DFT results

crystal; symmetry; system; functional; result; measured
ordered ScTa₀.₅Nb₀.₅O₄; No. 82; -; PBEsol; volume 10.7 Å³/atom; -
Fe; I4/mmm; -1% biaxial strain in the (001) plane; PBEsol; net magnetic moment 0.00 μB/atom; Fe (bct, I4/mmm): saturation moment per atom 2.2 μB (40 K, 0.8 nm film on MgO(001), Au capped, polarised neutron reflection)